Computed values

Calculations on Na2PdClBr3 (space group Amm2) with M06 yield a calculated smallest direct gap of 2.892 eV.
Calculations on Ag2Al2STeSe2 (space group C2) (+0.5% biaxial strain in the (001) plane) with PBEsol (remark: doubtful) yield a static permittivity of 9.9.